Compound; Symmetry; System; Theory; Remark; Result
hydrogen adatom on the (0001) face of ruthenium with a pre-existing C5H5 adlayer of 1.3 rings per nm²; -; 1.59 nm² cell; optB88-vdW//rev-vdW-DF2; "the same calculation in rev-vdW-DF2 missed its lab check on clean surfaces; the clean surface's cell may differ in width"; adsorption energy relative to that on the clean surface (positive = destabilized) 0.01 eV
gaseous OsOF3⁻; -; singlet, anion of: trifluorooxoosmium; ωB97X-D3(BJ); -; "Os–O interatomic distance 1.655 angstrom; smallest osmium–fluorine internuclear separation (central atom to ligand) 1.889 angstrom; maximum centre-to-ligand Os–F distance 1.953 angstrom; narrowest F–Os–F angle 83 degrees; widest angle at osmium between two Os–F bonds 166 degrees; minimum F-Os-O angle 97 degrees"
CsRu2As2; #139; r2SCAN structure; r2SCAN + SOC; -; mean Fermi velocity vF 3.82 ×10⁵ m/s
dissociative electron attachment to gas-phase Ni(OAc)2 producing Ni(OAc)⁻ and OAc; -; -; r2SCAN-D4//ωB97X-D3(BJ); "not checked against measurements; a ground state's spin is unsure"; 0 K thermochemical limit for the reaction 3.24 eV
wurtzite ZnO; P63mc; Mg on Zn's site next to a vacancy of Zn, charge -1, spin 1/2, about Cs symmetry, nucleus: Zn with 4 O at 1.96 to 1.99 Å, 4.81 Å from the atom with the most spin, mean of 2 alike; r2SCAN on HSE06 geometries; -; net spin within the atom's Voronoi cell 0.003 electrons
dissociative electron attachment to gas-phase WO(NH2) producing WO⁻ and NH2; -; -; ωB97M-V//ωB97X-D3(BJ); not checked against measurements; 0 K thermochemical limit for the reaction 2.86 eV
the reaction Ni(iPr-amd)2* → Ni(CH3CH(CH2)NC(CH3)NCH(CH3)CH3)(iPr-amd)* + H* on Al/Ni-terminated NiAl(110) precovered with 12.2 Al per nm²; -; 1.64 nm² cell, iPr-amd: N,N'-diisopropylacetamidinate; RPBE//rev-vdW-DF2; the surface itself rearranges; transition-state energy referenced to the vapor-phase reactant 0.75 eV
amorphous Si3N4 film surface with NH2 and NH site densities of 4.3 and 4.3 nm⁻², respectively; -; "HfCl4 adsorbed on a full inhibitor layer of CF3COOH (bound by CF3COOH + NH2* → C2O2F3* + NH3; 3.4 per nm²), 1.16 nm² cell"; transition-state theory on rev-vdW-DF2//r2SCAN+rVV10; "not checked against measurements; one patch of a glass that a learned potential made; the slab has a lower form; with estimated vibrations"; "activation energy of non-dissociative desorption at 250 °C (Arrhenius) 0.68 eV; log10 of the rate coefficient for molecular desorption in s⁻¹ at 150 °C 10.8; log10 of the rate coefficient for molecular desorption in s⁻¹ at 250 °C 12.3"
initially bare Cu(100), after adsorbing 11.8 H per nm²; -; reaction H(g) → H(surface), 1.01 nm² cell; r2SCAN+rVV10; this method missed its lab check; mean reaction energy between zero coverage and this coverage -2.57 eV
anion dissociation (POI2⁻ → PI2 + O⁻, gas phase); -; -; ωB97M-V//ωB97X-D3(BJ); not checked against measurements; dissociation energy at 0 K 7.21 eV
acid dissociation [CrO2Cl(OH)] ⇌ [CrO3Cl]⁻ + H⁺ in water; -; -; ωB97M-V/C-PCM//B3LYP-D4 with no outer waters and a literature proton hydration energy; the same calculation in ωB97M-V/SMD missed its lab check; acid dissociation exponent at 25 °C -10.3
gas-phase dissociative electron attachment e⁻ + BH2(OiPr) → BH(OiPr)⁻ + H; -; -; ωB97M-V//ωB97X-D3(BJ); not checked against measurements; 0 K thermochemical limit for the reaction 4.30 eV
hafnon (hafnium silicate); -; Sb atom occupying a Hf lattice site (SbHf); DFT-r2SCAN; -; "nearest-neighbour distance dNN of Sb (neighbour: O), charge +1 2.05 angstrom; displacement of Sb from the lattice site in charge state +1 0.00 angstrom; nearest-neighbour distance dNN of Sb (neighbour: O), charge 0 2.15 angstrom; displacement of Sb from the lattice site in charge state 0 0.00 angstrom"
the aqueous cleavage of the Si-O bond of Si(OH)3-OH by HF with HCl; -; 3 further explicit waters, etchant at 1 mol/L, its parts already together, associative path; ωB97M-V/SMD//B3LYP-D4; this method missed its lab check; "relative electronic energy of the pre-reactive complex (separated reactants set to zero) -50.3 kJ mol⁻¹; electronic energy of TS1 (Si–F bond formation and H transfer) relative to the separated reactants -16.6 kJ mol⁻¹; electronic energy of the first intermediate (adduct) relative to the separated reactants -38.8 kJ mol⁻¹; electronic energy of the second transition state (2 hydrogen transfers) with respect to the isolated reactants -27.2 kJ mol⁻¹; INT2 (adduct) electronic energy relative to infinitely separated reactants -65.6 kJ mol⁻¹; electronic energy of INT3 (adduct) relative to the separated reactants -65.9 kJ mol⁻¹"
halite-type Al0.67Sc0.33N with lutetium replacing 2.08% of the host cations; -; stress-free, one quasi-random Al31Sc16LuN48 cell; DFT-PBEsol; the same calculation in r2SCAN+rVV10 missed its lab check; energy relative to the wurtzite-type (B4) structure 29.5 meV per formula unit
gaseous Mg(SMe)2; -; name: bis(methanethiolato)magnesium; ωB97M-V//ωB97X-D3(BJ); -; "S 3p component of the MO emptied upon vertical ionization 92 %; H 1s component of the MO emptied upon vertical ionization 5 %; RMS radius of the orbital vacated by vertical ionization 1.4 angstrom"